Simulation summary

crystal	system	functional	remark	result
amorphous In-Ga-Zn oxide (In:Ga:Zn = 2:1:3)	O atom (bonded to 2 In, 1 Ga and 1 Zn; to 1 In, 1 Ga and 1 Zn without the defect; 2.62 Å from the defect) at interstitial H (charge -1; as H on metal; nearest metals Zn at 1.9 Å, In at 1.9 Å, Zn at 2.1 Å, Zn at 2.2 Å and In at 3.4 Å)	LAK on r2SCAN geometries	such values missed their lab check; a learned potential made the glass; usually not the lowest form at this charge; includes a lasting rearrangement of the glass	quadrupole coupling C_Q of ¹⁷O 3.18 MHz
amorphous In-Ga-Zn-O (In:Ga:Zn = 1:4:1)	O atom (bonded to 2 In and 1 Ga; 3.12 Å from the defect) at an O vacancy (charge +2; the missing O was bonded to 2 Ga and 2 Zn; nearest metals Ga at 2.0 Å, Zn at 2.4 Å, Ga at 2.8 Å, Zn at 2.9 Å and Zn at 3.3 Å)	LAK on r2SCAN geometries	such values missed their lab check; a learned potential made the glass	quadrupole coupling C_Q of ¹⁷O 5.21 MHz
amorphous In-Ga oxide (In:Ga = 1:5)	O atom (bonded to 3 Ga; 2.67 Å from the defect) at an O vacancy holding two H (charge 0; as two H on metals; the missing O was bonded to 3 Ga; nearest metals Ga at 1.9 Å, Ga at 2.0 Å, Ga at 2.1 Å, Ga at 3.7 Å and Ga at 3.9 Å)	LAK on r2SCAN geometries	such values missed their lab check; a learned potential made the glass	quadrupole coupling C_Q of ¹⁷O 5.13 MHz
amorphous In-Ga-Zn-O (In:Ga:Zn = 2:3:1)	O atom (bonded to 2 In and 2 Zn; 2.85 Å from the defect) at an O vacancy with one H 6.0 Å away (charge -1; as H on metal; the missing O was bonded to 1 In and 2 Ga; the metals nearest to the vacant site are In at 2.0 Å, Zn at 2.3 Å, Ga at 2.5 Å, Ga at 3.0 Å and In at 3.1 Å)	LAK on r2SCAN geometries	such values missed their lab check; a learned potential made the glass; it may ionize in a larger cell; metals trap two of the electrons, and in HSE06 such forms are almost never as stable as charge +1	quadrupole coupling C_Q of ¹⁷O 0.64 MHz
amorphous In-Ga-Zn-O (In:Ga:Zn = 1:2:1)	O atom (bonded to 1 In, 1 Ga and 1 Zn; 3.72 Å from the defect) at interstitial H (charge -1; as H on metal; nearest metals Ga at 1.7 Å, In at 2.1 Å, Zn at 3.5 Å, Ga at 3.6 Å and Ga at 3.8 Å)	HSE06 on r2SCAN geometries	such values missed their lab check; a learned potential made the glass; usually not the lowest form at this charge; includes a lasting rearrangement of the glass	quadrupole coupling C_Q of ¹⁷O 3.86 MHz
amorphous gallium-zinc oxide (2:1 Ga:Zn)	O atom (bonded to 3 Ga and 1 Zn; to 2 Ga and 1 Zn without the defect; 3.48 Å from the defect) at an O vacancy holding one H (charge -1; as H on metal; the missing O was bonded to 3 Ga; nearest metals Ga at 1.7 Å, Ga at 1.8 Å, Ga at 2.2 Å, Zn at 2.9 Å and Ga at 3.1 Å)	HSE06 on r2SCAN geometries	such values missed their lab check; a learned potential made the glass; metals trap two of the electrons	quadrupole coupling C_Q of ¹⁷O 2.90 MHz
amorphous In-Ga-Zn-O (In:Ga:Zn = 3:2:1)	O atom (bonded to 2 In and 1 Ga; to 2 In, 1 Ga and 1 Zn without the defect; 2.58 Å from the defect) at an O vacancy holding one H (charge -1; as H on metal; the missing O was bonded to 1 In, 1 Ga and 1 Zn; nearest metals In at 1.9 Å, Ga at 2.0 Å, Zn at 2.4 Å, In at 2.5 Å and Ga at 3.0 Å)	r2SCAN meta-GGA	such values missed their lab check; a learned potential made the glass; it may ionize in a larger cell; metals trap two of the electrons, and in HSE06 such forms are almost never as stable as charge +1; includes a lasting rearrangement of the glass	quadrupole coupling C_Q of ¹⁷O 2.28 MHz; field-gradient asymmetry η 0.73
amorphous gallium-zinc oxide (1:5 Ga:Zn)	O atom (bonded to 1 Ga and 2 Zn at 1.83 to 1.96 Å), defect-free, quenched sample 5	LAK on r2SCAN geometries	such values missed their lab check; a learned potential made the glass	quadrupole coupling C_Q of ¹⁷O 4.40 MHz
amorphous In-Ga-Zn-O (In:Ga:Zn = 2:1:1)	O atom (bonded to 2 In, 1 Ga and 1 Zn at 1.87 to 2.36 Å), defect-free, quenched sample 8	LAK on r2SCAN geometries	such values missed their lab check; a learned potential made the glass	quadrupole coupling C_Q of ¹⁷O -2.27 MHz
amorphous In-Zn oxide (In:Zn = 1:2)	O atom (bonded to 4 Zn; 3.06 Å from the defect) at an O vacancy holding one H (charge +1; as H on metal; the missing O was bonded to 4 Zn; nearest metals Zn at 1.8 Å, Zn at 1.8 Å, Zn at 2.0 Å, Zn at 2.4 Å and Zn at 3.1 Å)	LAK on r2SCAN geometries	such values missed their lab check; a learned potential made the glass	quadrupole coupling C_Q of ¹⁷O -2.41 MHz
amorphous Ga-Zn oxide (Ga:Zn = 1:1)	O atom (bonded to 1 Ga and 3 Zn; 3.68 Å from the defect) at an O vacancy (charge +2; the missing O was bonded to 4 Zn; nearest metals Zn at 2.3 Å, Zn at 2.5 Å, Zn at 2.7 Å, Zn at 2.7 Å and Ga at 3.3 Å)	HSE06 on r2SCAN geometries	such values missed their lab check; a learned potential made the glass	quadrupole coupling C_Q of ¹⁷O -4.42 MHz
amorphous In-Ga-Zn-O (In:Ga:Zn = 3:1:1)	O atom (bonded to 2 In, 1 Ga and 1 Zn; 2.95 Å from the defect) at interstitial H (charge -1; as H on metal; nearest metals Zn at 1.6 Å, In at 2.0 Å, In at 2.7 Å, Ga at 3.1 Å and In at 3.4 Å)	LAK on r2SCAN geometries	such values missed their lab check; a learned potential made the glass; usually not the lowest form at this charge	quadrupole coupling C_Q of ¹⁷O 1.62 MHz
amorphous Ga2O3	O atom (bonded to 3 Ga; 3.59 Å from the defect) at an O vacancy holding one H (charge +1; as H on metal; the missing O was bonded to 3 Ga; nearest metals Ga at 1.8 Å, Ga at 2.1 Å, Ga at 2.4 Å, Ga at 3.2 Å and Ga at 3.5 Å)	LAK on r2SCAN geometries	such values missed their lab check; a learned potential made the glass	quadrupole coupling C_Q of ¹⁷O 5.19 MHz
amorphous gallium-zinc oxide (1:2 Ga:Zn)	O atom (neighbours Ga at 1.82 Å (which has 4 O), Zn at 1.91 Å (5 O), Zn at 1.91 Å (4 O); 3.08 Å from the defect) at an O vacancy holding two H (charge 0; as two H on metals; the missing O was bonded to 1 Ga and 3 Zn; nearest metals Zn at 2.0 Å, Ga at 2.2 Å, Zn at 2.3 Å, Zn at 2.3 Å and Ga at 3.3 Å)	HSE06 on r2SCAN geometries	such values missed their lab check; a learned potential made the glass	quadrupole coupling C_Q of ¹⁷O 4.50 MHz; field-gradient asymmetry η 0.72
amorphous In-Ga-Zn-O (In:Ga:Zn = 5:1:6)	O atom (bonded to 2 In and 2 Zn; to 3 In and 1 Zn without the defect; 3.22 Å from the defect) at interstitial H (charge -1; as a hydroxyl; nearest metals Zn at 2.3 Å, Zn at 2.4 Å, Zn at 2.5 Å, In at 2.9 Å and Zn at 2.9 Å)	LAK on r2SCAN geometries	such values missed their lab check; a learned potential made the glass; it may ionize in a larger cell; metals trap two of the electrons, and in HSE06 such forms are almost never as stable as charge +1; includes a lasting rearrangement of the glass	quadrupole coupling C_Q of ¹⁷O -2.44 MHz
amorphous indium-gallium oxide (3:1 In:Ga)	O atom (bonded to 3 In; 3.43 Å from the defect) at an O vacancy holding two H (charge 0; as two H on metals; the missing O was bonded to 3 In and 1 Ga; nearest metals In at 2.1 Å, Ga at 2.2 Å, In at 2.3 Å, In at 2.4 Å and In at 3.3 Å)	r2SCAN meta-GGA	such values missed their lab check; a learned potential made the glass	quadrupole coupling C_Q of ¹⁷O 4.03 MHz; field-gradient asymmetry η 0.42
amorphous In-Ga-Zn oxide (In:Ga:Zn = 1:3:2)	O atom (bonded to 1 In and 3 Zn; 2.87 Å from the defect) at an O vacancy holding two H (charge +2; as one H on metal and a hydroxyl; the missing O was bonded to 1 Ga and 3 Zn; nearest metals Zn at 1.8 Å, Zn at 1.9 Å, Ga at 2.2 Å, Zn at 2.9 Å and Ga at 3.3 Å)	HSE06 on r2SCAN geometries	such values missed their lab check; a learned potential made the glass	quadrupole coupling C_Q of ¹⁷O 2.91 MHz
amorphous indium-zinc oxide (2:1 In:Zn)	O atom (bonded to 2 In and 2 Zn; 3.69 Å from the defect) at an O vacancy holding one H (charge +1; as H on metal; the missing O was bonded to 3 In and 1 Zn; nearest metals In at 2.1 Å, Zn at 2.4 Å, In at 2.6 Å, In at 2.7 Å and In at 3.0 Å)	HSE06 on r2SCAN geometries	such values missed their lab check; a learned potential made the glass; includes a lasting rearrangement of the glass; the sign means little, as η is near 1	quadrupole coupling C_Q of ¹⁷O 2.99 MHz
amorphous Ga-Zn oxide (Ga:Zn = 5:1)	O atom (bonded to 3 Ga; 2.74 Å from the defect) at an O vacancy with two H 2.7 and 4.2 Å away (charge +2; as one H on metal and a hydroxyl; the missing O was bonded to 3 Ga; the metals nearest to the vacant site are Ga at 2.0 Å, Ga at 2.1 Å, Ga at 2.4 Å, Ga at 2.8 Å and Ga at 3.4 Å)	HSE06 on r2SCAN geometries	such values missed their lab check; a learned potential made the glass	quadrupole coupling C_Q of ¹⁷O 5.68 MHz
amorphous indium-gallium oxide (1:1 In:Ga)	O atom (bonded to 2 In and 2 Ga; 2.65 Å from the defect) at an O vacancy with one H 4.3 Å away (charge -1; as H on metal; the missing O was bonded to 1 In and 2 Ga; the metals nearest to the vacant site are Ga at 1.6 Å, Ga at 1.7 Å, In at 1.8 Å, Ga at 2.7 Å and Ga at 4.2 Å)	r2SCAN meta-GGA	such values missed their lab check; a learned potential made the glass; metals trap two of the electrons, and in HSE06 such forms are almost never as stable as charge +1	quadrupole coupling C_Q of ¹⁷O 2.37 MHz; field-gradient asymmetry η 0.64
amorphous indium-zinc oxide (5:1 In:Zn)	O atom (bonded to 4 In at 2.08 to 2.29 Å), defect-free, quenched sample 7	LAK on r2SCAN geometries	such values missed their lab check; a learned potential made the glass	quadrupole coupling C_Q of ¹⁷O 1.86 MHz
amorphous In-Ga-Zn-O (In:Ga:Zn = 4:1:1)	O atom (bonded to 2 In and 1 Ga; to 2 In and 2 Ga without the defect; 2.51 Å from the defect) at an O vacancy with one H 3.5 Å away (charge -1; as H on metal; the missing O was bonded to 2 In and 1 Ga; the metals nearest to the vacant site are In at 1.7 Å, In at 1.8 Å, In at 2.1 Å, In at 3.0 Å and In at 3.6 Å)	r2SCAN meta-GGA	such values missed their lab check; a learned potential made the glass; it may ionize in a larger cell; metals trap two of the electrons, and in HSE06 such forms are almost never as stable as charge +1	quadrupole coupling C_Q of ¹⁷O 4.54 MHz; field-gradient asymmetry η 0.15
amorphous In-Ga-Zn-O (In:Ga:Zn = 1:1:2)	O atom (bonded to 3 In at 2.02 to 2.15 Å), defect-free, quenched sample 7	r2SCAN with semicore states	such values missed their lab check; a learned potential made the glass	quadrupole coupling C_Q of ¹⁷O 4.50 MHz
amorphous In-Zn oxide (In:Zn = 1:1)	O atom (bonded to 2 In and 2 Zn; 2.84 Å from the defect) at an O vacancy with one H 2.2 Å away (charge -1; as H on metal; the missing O was bonded to 2 In and 1 Zn; the metals nearest to the vacant site are Zn at 1.7 Å, In at 1.7 Å, In at 1.9 Å, Zn at 3.1 Å and Zn at 3.5 Å)	LAK on r2SCAN geometries	such values missed their lab check; a learned potential made the glass; it may ionize in a larger cell; metals trap two of the electrons, and in HSE06 such forms are almost never as stable as charge +1	quadrupole coupling C_Q of ¹⁷O 1.41 MHz
amorphous indium-zinc oxide (1:5 In:Zn)	O atom (bonded to 1 In and 3 Zn; 2.87 Å from the defect) at an O vacancy (charge +2; the missing O was bonded to 2 In and 2 Zn; nearest metals Zn at 2.0 Å, In at 2.4 Å, Zn at 2.6 Å, In at 2.9 Å and Zn at 3.3 Å)	LAK on r2SCAN geometries	such values missed their lab check; a learned potential made the glass	quadrupole coupling C_Q of ¹⁷O -2.88 MHz
amorphous In-Ga-Zn-O (In:Ga:Zn = 2:1:2)	O atom (bonded to 1 In, 1 Ga and 2 Zn; 3.80 Å from the defect) at interstitial H (charge +1; as a hydroxyl; nearest metals Zn at 2.5 Å, Zn at 2.5 Å, Ga at 2.5 Å, In at 2.7 Å and In at 3.2 Å)	HSE06 on r2SCAN geometries	such values missed their lab check; a learned potential made the glass	quadrupole coupling C_Q of ¹⁷O -2.94 MHz
amorphous In-Ga-Zn-O (In:Ga:Zn = 10:1:1)	O atom (bonded to 3 In and 1 Zn; 2.99 Å from the defect) at an O vacancy with one H 2.7 Å away (charge -1; as H on metal; the missing O was bonded to 3 In; the metals nearest to the vacant site are Ga at 1.6 Å, In at 2.1 Å, In at 2.1 Å, In at 2.2 Å and In at 3.9 Å)	HSE06 on r2SCAN geometries	such values missed their lab check; a learned potential made the glass; it may ionize in a larger cell; metals trap two of the electrons, and in HSE06 such forms are almost never as stable as charge +1	quadrupole coupling C_Q of ¹⁷O -1.93 MHz
amorphous indium-gallium oxide (2:1 In:Ga)	O atom (bonded to 1 In and 2 Ga; 2.89 Å from the defect) at an O vacancy holding two H (charge 0; as two H on metals; the missing O was bonded to 1 In and 2 Ga; nearest metals Ga at 1.9 Å, Ga at 2.0 Å, In at 2.5 Å, In at 3.1 Å and In at 3.3 Å)	HSE06 on r2SCAN geometries	such values missed their lab check; a learned potential made the glass	quadrupole coupling C_Q of ¹⁷O 5.37 MHz
amorphous In-Ga oxide (In:Ga = 1:2)	O atom (bonded to 1 In and 2 Ga; 2.98 Å from the defect) at an O vacancy (charge 0; the missing O was bonded to 2 In and 1 Ga; nearest metals In at 1.6 Å, Ga at 1.8 Å, In at 2.7 Å, Ga at 3.0 Å and Ga at 3.3 Å)	LAK on r2SCAN geometries	such values missed their lab check; a learned potential made the glass	quadrupole coupling C_Q of ¹⁷O 5.00 MHz
In$_2$O$_3$ with an amorphous structure	O atom (bonded to 3 In at 2.05 to 2.11 Å), defect-free, quenched sample 5	LAK on r2SCAN geometries	such values missed their lab check; a learned potential made the glass	quadrupole coupling C_Q of ¹⁷O 5.00 MHz
amorphous phase of InGaZnO$_4$ (3 K/ps quench)	O atom (bonded to 2 In, 1 Ga and 1 Zn; 2.67 Å from the defect) at an O vacancy with one H 2.3 Å away (charge -1; as H on metal; the missing O was bonded to 2 In and 1 Ga; the metals nearest to the vacant site are Ga at 1.4 Å, In at 1.8 Å, In at 2.2 Å, Ga at 3.3 Å and Zn at 3.5 Å)	HSE06 on r2SCAN geometries	such values missed their lab check; a learned potential made the glass; metals trap two of the electrons, and in HSE06 such forms are almost never as stable as charge +1	quadrupole coupling C_Q of ¹⁷O -3.52 MHz